| Crystal | Space group | System | Functional | Surface energy [J/m2] |
|---|---|---|---|---|
| Ca2Pd6Sb | C2/m | (100) surface, 4.7 Å film | r2SCAN meta-GGA | 1.19 |